Q: What does r²SCAN+rVV10 give for the reaction Mo(NtBu)2(NMe2)2 → Mo(NtBu)(NMe2)2* + NtBu* (Mo(NtBu)2(NMe2)2 = bis(tert-butylimido)bis(dimethylamido)molybdenum) at a full inhibitor layer of trimethoxy(propyl)silane (bound by Si(nPr)(OMe)3 → SiC5H13O2* + CH2O* + ½ H2; 2.0 per nm²), less one molecule per cell, on clean (110) surface of tungsten (1.48 nm² supercell) (remark: the reference layer relaxed to a lower form)?
A: The Bader partial charge on the reacting W atom in the transition-state structure is 0.19 e, the Bader partial charge on the reacting Mo atom in the transition-state structure is 1.57 e and the Bader partial charge on the reacting N atom in the transition-state structure is -1.27 e.